First-principles data

reaction RhHF2⁺(g) → RhHF(g) + F⁺(g)
functional: ωB97M-V//ωB97X-D3(BJ)
remark: not checked against measurements
dissociation energy at 0 K: 10.49 eV

oxidative addition reaction Pt(CH3)2 + H2O → PtH(CH3)2(OH) in the gas phase
functional: ωB97X-D3(BJ)
Hirshfeld charge on the Pt in the first reactant: 0.17 e
O-H distance (reacting bond in the second reactant): 0.96 Å
O-H Mayer bond order (reacting bond in the second reactant): 1.00
Hirshfeld charge on the O in the second reactant: -0.33 e

gaseous SiHCl, name: chlorosilylene
functional: r2SCAN-D4//ωB97X-D3(BJ)
remark: not checked against measurements
vertical electron affinity: 1.19 eV
anion vertical detachment energy: 1.50 eV

bixbyite In2O3, O(i)-Hf(In) associate, charge +1, on the In site with 6 O at 2.13 to 2.23 Å, atom: Hf with 7 O at 2.08 to 2.19 Å, part of the defect
functional: HSE06 ΔSCF on r2SCAN geometries
remark: such values missed their lab check, which had only other elements; the frozen core may make Hf's shifts 10 to 20% too large
core-level Hf 4f binding-energy shift (relative to Hf on In's site at charge +1): -0.16 eV

AlMe2Cl adsorbed on bare hexagonal La2O3(0001), not dissociated, surface concentration 0.83E14 cm-2
functional: r2SCAN+rVV10
net Bader charge on the adsorbate: 0.02 e
vacuum level shift on adsorption: 0.65 eV

surface obtained by adsorbing 7.8 HBr per nm² on the bare (101) face of anatase TiO2, surface area of 1.16 nm² per cell
functional: r2SCAN+rVV10
remark: a rebuilt layer, which a real surface needn't reach
mean Bader charge before the modification (surface Ti bonded to 1 Br of the added atoms): 2.30 e
mean Bader charge after the modification (surface Ti bonded to 1 Br of the added atoms): 2.30 e
mean length of the intact back bonds to O before the modification (surface Ti bonded to 1 Br of the added atoms): 1.927 Å
mean length of the intact back bonds to O after the modification (surface Ti bonded to 1 Br of the added atoms): 1.959 Å

Ru atom inserted into amorphous In2O3, electron chemical potential at midgap
functional: r2SCAN+rVV10 on r2SCAN geometries
remark: not checked against measurements; a learned potential made the glass; charge or spin leaves the guest in some cells; an electronic state is unsure
most stable charge state: 4 e

Co at the Σ9 (221)[1-10] symmetric tilt boundary in face-centred cubic Cu, solute in place of Cu, solute density per area 5.21 nm⁻²
functional: PBEsol + Landauer transport
remark: the same calculation in r2SCAN missed its lab check on pure metals' clean boundaries; the solute hardly binds there; the solute's site lies off the boundary plane; what a magnetic solute adds depends strongly on the functional
specific resistance of one spin channel alone (spin up): 0.560 fΩ m²
specific resistance of one spin channel alone (spin down): 1.70 fΩ m²

hafnon (HfSiO4), Si(Hf), charge +2, spin 1, about C1 symmetry, nucleus: Si with 4 O at 1.60 to 1.72 Å, 1.72 Å from the atom with the most spin
functional: DD-PBE0 on HSE06 geometries
remark: a lower, rearranged state exists
net spin on the atom (in its Voronoi cell): -0.008 electrons

isolated neutral Li–F atom pair, for the lowest-energy unrestricted determinant found
functional: scalar-relativistic r2SCAN
net number of unpaired spins (0.05 Å apart): 0.00
net number of unpaired spins (0.07 Å apart): 0.00
net number of unpaired spins (0.2 Å apart): 0.00
net number of unpaired spins (0.25 Å apart): 0.00
net number of unpaired spins (0.3 Å apart): 0.00
net number of unpaired spins (0.35 Å apart): 0.00

reaction SiCl* → Cl* + Si* on Si-terminated C49-TiSi2(021) (axes a < c < b)
functional: optB88-vdW//rev-vdW-DF2
remark: not checked against measurements
reaction energy (each species adsorbed separately): -0.23 eV

Σ3 (22-1)/(001)[1-10] asymmetric tilt grain boundary in fluorite CoSi2
functional: PBEsol
remark: not checked against measurements; may include another fault beside the boundary; a lower structure may exist
grain boundary energy: 0.806 J/m²